Computed values

| Compound | Space group | Functional | Remark | net magnetic moment μ [μB per atom] |
|---|---|---|---|---|
| hexagonal Ca2La3Si3 | P6_3/mcm | GGA-PBEsol | the magnetic order is undecided | 0.07 |
| Ba2LuScH2O4 | P3121 | r²SCAN | - | 0.00 |
| tetragonal ReIrAl3 | I4_1/amd | revTPSS | - | 0.00 |
| orthorhombic ordered Ga0.5Al0.5N | Cmmm | r²SCAN | - | 0.00 |
| Bi8Cu7RuO8Se8 | P-4m2 | r²SCAN | the magnetic order is undecided | 0.09 |
| triclinic LiLa3Mg2Ag3As6 | P1 | r²SCAN | - | 0.00 |
| ZrTi2C3 | P-3m1 | r²SCAN+rVV10 | - | 0.00 |
| monoclinic aluminum monotelluride | P2/m | r²SCAN+rVV10 | - | 0.00 |
| orthorhombic In3GeO6 | Cmc2_1 | r²SCAN | - | 0.00 |
| monoclinic KTi3Mo10S26 | Pm | r²SCAN | the magnetic order is undecided | 0.03 |
| rhombohedral Gd12CuIn3O24 | R-3 | r²SCAN | the magnetic order is undecided | 0.05 |
| rhombohedral Ca3Pb4S7 | R3 | r²SCAN+rVV10 | - | 0.00 |
| triclinic Bi12RhTa2TcO28 | P1 | HSE | - | 0.00 |
| triclinic Mn4H17P9O23 | P1 | r²SCAN+U+rVV10 | - | 0.00 |
| trigonal Pd2Nb5Mo2N6 | P3m1 | r²SCAN+rVV10 | - | 0.00 |
| rhombohedral LuHfC2 | R-3m | r²SCAN | - | 0.00 |
| tetragonal GdAg8CuHg14Ga8S32 | P-4 | r²SCAN | the magnetic order is undecided | 0.11 |
| Fe4GaS8 | F-43m | r²SCAN+rVV10 | - | 0.54 |
| tetragonal Ba2Sr2O(O2)3 | P4/mmm | r²SCAN+rVV10 | - | 0.00 |
| monoclinic V5O6 | C2/c | HSE | - | 0.00 |
| Sr3GeO | R-3 | r²SCAN+rVV10 | the magnetic order is undecided | 0.00 |
| trigonal LiTa6Nb12C15S6 | P-31m | r²SCAN | - | 0.00 |
| BaMo3N6 | P-62m | r²SCAN | the magnetic order is undecided | 0.00 |
| rhombohedral SrIrF6 | R-3 | r²SCAN+rVV10 | the magnetic order is undecided | 0.12 |